- non-crystalline Al$_2$O$_3$ carrying 7.2 fluorine atoms per nm² of surface, surface Al atom (bonded to F and 2 O, and to C of the adsorbate; 1.0 Å below the adsorbate-free surface's top heavy atom) beside intact adsorbed MgCp2, adsorption density 0.90 nm⁻²: r²SCAN+rVV10 (remark: one small patch, and a learned potential made the glass; the surface is metastable, as it has a lower form; partly dissociated, with a bond stretched by over 18%; a bond of the surface opens) Al-F bond distance 1.72 Å, smallest bond length d(Al–O) 1.74 Å, maximum bond distance r$_{max}$(Al–O) 1.78 Å, Al–C(ads) bond length 2.03 Å